First-principles data

monoclinic SnSi2O6 [C2/c, monoclinic]
functional: r2SCAN shifted to the HSE06 gap
refractive index at 589 nm (along b): 1.67
refractive index at 589 nm (nearly perpendicular to the ab plane): 1.68
refractive index at 589 nm (at 7° from a): 1.69